Computed values

Calculations on rhombohedral Sb2InGaS6 in R3 with LDA (remark: doubtful: the cell and its end members may not have kept one structure) yield a ΔE_mix vs. R3c SbInS3 and R3c SbGaS3 of 4.378 meV/atom.